Simulation summary

NiTi3H in P42/mmc, tetragonal
functional: r²SCAN
volume: 12.6 Å³/atom

TiNi2Li2O5 in C2/m, monoclinic
functional: r2SCAN+U
volume: 8.8 Å³/atom

HfCaS3 in Cmcm, orthorhombic
functional: r2SCAN+rVV10
volume: 21.1 Å³/atom

Mg4SrSb2Te2 in R-3m, rhombohedral
functional: r2SCAN+rVV10
volume: 28.3 Å³/atom